Simulation summary

crystal & case & theory & remark & result \\
\hline
Al0.25Ga0.75N grown pseudomorphically on GaN(0001) & Ga atom (bonded to 4 N at 1.93 to 1.96 Å; 2.4 Å from the defect's centre; 3.5 Å into the GaN from the interface at the Ga face (0001) of GaN) at interstitial H (charge +1; 5.0 Å into the GaN from the interface at the Ga face (0001) of GaN) in a stack & PBEsol ΔSCF on HSE06 geometries & atoms' shifts narrowly missed their lab check; one small model of the interface; the alloy is an ordered stand-in & XPS binding-energy shift of Ga 2p from the same atom's defect-free value 0.36 eV; Ga 2p chemical shift due to initial-state effects, relative to the same atom in the defect-free system 0.36 eV; final-state contribution to the Ga 2p core-level shift relative to the same atom without the defect 0.00 eV \\
amorphous phase of In-Ga-Zn-O with 3:1:2 cation stoichiometry & Ga atom (with a share of the trapped electrons; neighbours O at 1.88, 1.88, 2.08 and 2.14 Å; nearest metal In at 2.71 Å; 1.79 Å from the defect) at an O vacancy with one H 2.3 Å away (charge -1; as H on metal; the missing O was bonded to 3 In and 1 Ga; the metals nearest to the vacant site are Ga at 1.8 Å, In at 2.1 Å, In at 2.3 Å, In at 2.7 Å and Zn at 3.0 Å) & r²SCAN ΔSCF & not checked against measurements; a learned potential made the glass; the structure isn't a minimum in HSE06; it may ionize in a larger cell; metals trap two of the electrons, and in HSE06 such forms are almost never as stable as charge +1; without the cell's charged background, about 0.2 eV higher per unit of positive charge & Ga 2p BE shift vs. mean Ga BE of the defect-free film -0.80 eV \\
a-Ga-Zn-O (cation ratio Ga:Zn = 1:1) & Ga atom (with a share of the trapped electrons; neighbours O at 1.87, 1.89 and 1.96 Å; nearest metal Zn at 2.37 Å; 2.72 Å from the defect) at an O vacancy holding one H (charge -1; as H on metal; the missing O was bonded to 1 Ga and 2 Zn; nearest metals Zn at 1.5 Å, Zn at 2.1 Å, Ga at 2.7 Å, Ga at 2.9 Å and Ga at 3.4 Å) & HSE06 ΔSCF on r²SCAN geometries & not checked against measurements; a learned potential made the glass; metals trap two of the electrons; without the cell's charged background, about 0.2 eV higher per unit of positive charge & Ga 2p BE shift vs. mean Ga BE of the defect-free film -1.08 eV \\
amorphous phase of In-Ga-Zn-O with 1:3:6 cation stoichiometry & Ga atom (neighbours O at 1.80, 1.86 and 1.92 Å; H at 1.62 Å; nearest metal Zn at 2.89 Å; 1.6 Å from the defect) at an O vacancy holding two H (charge +2; as one H on metal and a hydroxyl; the missing O was bonded to 1 Ga and 3 Zn; nearest metals Ga at 1.6 Å, Zn at 2.1 Å, Zn at 2.1 Å, Zn at 2.6 Å and In at 3.4 Å) & LAK ΔSCF on r²SCAN geometries & not checked against measurements; a learned potential made the glass; without the cell's charged background, about 0.2 eV higher per unit of positive charge & Ga 2p BE shift vs. mean Ga BE of the defect-free film 0.62 eV \\